Calculated properties

free pair of neutral argon and mercury atoms, lowest electronic state found, classical scattering by the repulsive part of the potential, by centre-of-mass energy by scalar-relativistic r2SCAN (remark: not checked against measurements) -> σMT(E = 100 eV) 4.59 Å², σMT(E = 300 eV) 2.79 Å², σMT(E = 1000 eV) 1.52 Å², σMT(E = 3000 eV) 0.783 Å²
Si-I, substitutional N adjacent to an interstitial O atom (N_Si–O_i), charge -1, C1 symmetry, atom: the defect's N, with 3 Si as neighbours by r2SCAN -> Einstein wavenumber ν̃_E in the stiffest direction with the remaining atoms held fixed 707 cm-1, ν̃_E (intermediate-stiffness axis, all other atoms fixed) 625 cm-1, Einstein wavenumber along the softest principal axis (all other atoms fixed) 306 cm-1
gas-phase protolysis Rh(C2H4)2Cp + CH3OH → Rh(C2H4)2(CH3O) + CpH by transition-state theory with Eckart tunneling on ωB97M-V//ωB97X-D3(BJ) (remark: this method missed its lab check on rates) -> common logarithm of the limiting high-pressure reaction probability per collision at 100 °C -24.4, common logarithm of the limiting high-pressure reaction probability per collision at 200 °C -20.5, common logarithm of the limiting high-pressure reaction probability per collision at 300 °C -17.9, common logarithm of the limiting high-pressure reaction probability per collision at 400 °C -16.1
Al/Rh-terminated RhAl(110) with one outermost Al atom replaced by S, S relaxes off the site by BEEF-vdW on rescaled rev-vdW-DF2 geometries (remark: the same calculation in rev-vdW-DF2 missed its lab check on pure metals) -> reaction energy for substituting S for Al, consuming H2S(g) and releasing H2(g) and Al(s) 0.95 eV, segregation energy relative to the equivalent site 4.3 Å below the surface (negative if this site is favored) -2.98 eV
gaseous SiH(NSi2H6), name: (disilylamido)hydridosilicon by ωB97M-V//ωB97X-D3(BJ) -> Si 3p contribution to the orbital from which the electron is removed in vertical ionisation 49 %, Si 3s contribution to the orbital from which the electron is removed in vertical ionisation 26 %, H 1s contribution to the orbital from which the electron is removed in vertical ionisation 17 %, N 2p contribution to the orbital from which the electron is removed in vertical ionisation 5 %, rms radius of the hole orbital for vertical ionization 1.7 angstrom
amorphous indium zinc oxide with an atomic In:Zn ratio of 5:1, O atom (neighbours Zn at 1.94 Å (which has 4 O), Zn at 2.14 Å (5 O), In at 2.16 Å (6 O), In at 2.17 Å (4 O); 3.04 Å from the defect) at an O vacancy (charge +1; the missing O was bonded to 4 In; nearest metals In at 1.9 Å, In at 2.1 Å, In at 2.4 Å, In at 2.9 Å and In at 3.7 Å) by r2SCAN (remark: a learned potential made the glass; it may ionize in a larger cell; this form is never the stable one in HSE06) -> atomic s spin population ρs in the PAW sphere 0.005 electrons, on-site p spin magnetisation within the PAW radius 0.051 electrons
Nb2N (P-31m), vacancy-assisted Cu migration, on Nb's site, paired with a vacancy of Nb by optB86b-vdW on r2SCAN geometries (remark: the same calculation in r2SCAN missed its lab check) -> activation energy of diffusion at a fixed vacancy concentration 2.58 eV
slab model of the tetragonal HfO2 (101) surface (P42/nmc, free-standing, 2 cation layers), indexed on a 3.6 × 3.6 × 5.2 Å cell, with 4 × (O replaced by 2 F) on each face per 45 Å² cell by r2SCAN+rVV10 (remark: not checked against measurements; the film left that phase as it relaxed, and what it became depends on the search; the phase may yet survive in DFT) -> effective coordination number (ECoN) of cation layer 1, counted from the surface (average of the two surfaces) 6.0
Σ33 (225)[1-10] STGB in CsCl-type NiAl by RPBE (remark: not checked against measurements; a lower structure may exist; may depend on the cell's size) -> work of separation per unit area 2.90 J/m^2
Mo (110), bare, inhibitor layer of 1-hexyne (bound by BuCCH → C6H9* + ½ H2), 1.54 nm² cell by RPBE//r2SCAN+rVV10 (remark: r2SCAN+rVV10 missed its lab check on layers' densities and losses) -> incremental reaction energy per molecule from 3.9 to 4.6 molecules per nm² -1.85 eV, incremental reaction energy per molecule from 4.6 to 5.2 molecules per nm² 0.18 eV, incremental reaction energy per molecule from 5.2 to 5.9 molecules per nm² 0.35 eV, incremental reaction energy per molecule from 5.9 to 6.5 molecules per nm² 2.82 eV
three-Ga-backed N dangling-bond trap near the Al2O3-on-GaN(0001) interface, 1.1 Å into the GaN from interface 2, the N face, (000-1), of GaN against Al2O3, total charge 0, reaction: N-H + H′2 → N-H′ + HH′ by r2SCAN (remark: one path at one site in one model; only H's modes are counted, with one too many at the saddle; not checked against measurements) -> vibrational zero-point term in the forward activation barrier for ¹H -0.123 eV, ZPE correction to the forward barrier (D) -0.087 eV, ZPVE correction to the reverse reaction barrier with H -0.123 eV, ΔZPE‡_rev (D) -0.087 eV, ZPE correction to the reaction energy (H) 0.000 eV, ΔZPE of reaction for D 0.000 eV
Si2N2O (Cmc2_1), Si monovacancy (VSi), net spin 1 μB at charge -1 and 0 μB at charge -2, in a metastable form at charge -2 by DD-r2SCAN (remark: one charge is never the lowest (negative U)) -> trap level Et − Ev (2-/-) 3.49 eV, trap depth Ec − Et (2-/-) 4.55 eV